Simulation summary

F5 S1 V1 Zn1 (space group P-1) was studied in r2SCAN+U, where its formation enthalpy equals -2.44 eV per atom.
TaFe (space group Pm-3m) was studied in r2SCAN meta-GGA, where its number of 5d electrons per tantalum atom in filled states equals 4.0, its mean energy of the filled tantalum 5d states measured from the Fermi level equals -2.81 eV, its number of 3d electrons per iron atom in filled states equals 6.8 and its mean energy of the filled iron 3d states measured from the Fermi level equals -2.18 eV.
Within HSE06 hybrid DFT, Ba5 Sb2 (space group C2/c) is found to have a computed min. direct gap of 0.18 eV and a computed E_gap with SO coupling of 0.16 eV.
Within r2SCAN+rVV10, KCmSiS4 (space group P21) is found to have a formation enthalpy of -1.61 eV per atom.
Mg1 N1 Sn1 Y2 (space group P4/mmm) was studied in r2SCAN meta-GGA, where its absorption cross section per particle volume (C_abs/V) for a small sphere immersed in water, 400 to 700 nm equals 13 μm²/μm³ and its absorption cross section per particle volume (C_abs/V) for a small sphere immersed in water, 700 to 1350 nm equals 9.8 μm²/μm³.
KO2 (potassium hyperoxide) (space group C2/c) was studied in r2SCAN meta-GGA, where its ⟨q_Bader⟩(K) equals 0.88 e and its ⟨q_Bader⟩(O) equals -0.44 e.
Within r2SCAN meta-GGA, Au2 Ge4 Pd2 Sr3 (space group Immm) is found to have an elastic stiffness constant C11 of 132 GPa, an elastic stiffness constant C12 of 39.1 GPa, an elastic stiffness constant C13 of 67.2 GPa, an elastic stiffness constant C22 of 90.9 GPa, an elastic stiffness constant C23 of 57.0 GPa and an elastic stiffness constant C33 of 122 GPa.
Within r2SCAN+rVV10, kurnakovite (MgB3O3(OH)5·5H2O) is found to have a valence-band separation E_v1 − E_v2 of 0.01 eV.
RbEuP4O12 (space group P21/c) was studied in r2SCAN meta-GGA, where its depth of the opposite-spin VBM below the overall VBM equals 0.20 eV and its opposite-spin CBM relative to the overall CBM equals 3.79 eV.
Cu1 Ir1 Mg2 (space group P4/mmm) was studied in r2SCAN meta-GGA, where its optical reflectivity R at 450 nm equals 55 %, its optical reflectivity R at 550 nm equals 63 %, its optical reflectivity R at 633 nm equals 70 % and its optical reflectivity R at 650 nm equals 71 %.
Within r2SCAN+U, Mg1 O4 V2 (space group P1) is found to have a bulk modulus of 178 GPa.
Cs1 Fe2 I8 K1 (space group C2/m) was studied in r2SCAN+U+rVV10, where its ⟨q_Bader⟩(Cs) equals 0.84 e, its ⟨q_Bader⟩(K) equals 0.89 e, its ⟨q_Bader⟩(Fe) equals 1.15 e and its ⟨q_Bader⟩(I) equals -0.50 e.
Within r2SCAN+U, Ga1 Mo1 O4 (space group I41md) is found to have a number of 2p electrons per oxygen atom in filled states of 4.9 and a DOS-weighted average of E − E_VBM over occupied O 2p states of -3.02 eV.
Within r2SCAN meta-GGA, MAX-phase Zr2InN is found to have an optical reflectivity R at 450 nm of 54 %, an optical reflectivity R at 550 nm of 56 %, an optical reflectivity R at 633 nm of 53 % and an optical reflectivity R at 650 nm of 53 %.
AgScS2 (space group P-3m1) was studied in HSE06 hybrid DFT, where its computed bandgap energy equals 1.93 eV.
Within r2SCAN meta-GGA, Mg1 Si1 (space group Pnma) is found to have a shear modulus of 35.2 GPa, a Young's modulus of elasticity of 89.7 GPa, a transverse contraction ratio of 0.27, a crystallographic density D_x of 2.31 g/cm^3, a B of 65.7 GPa and an elastic anisotropy (universal index) of 0.30.